Within optB86b-vdW, Ga8P7As [P3m1] (remark: doubtful: it includes the strain energy of another functional's geometry) is found to have an E_form of -0.39 eV/atom.
AlIn2ScN4 [P2/m] was studied in TM, where its atomic volume equals 11.3 A^3/atom.
ScInN2 [Pmmn] was studied in PBEsol, where its E_form equals -0.94 eV/atom.
Within AM05, La2TeH4 [R-3m] is found to have an atomic volume of 16.1 A^3/atom.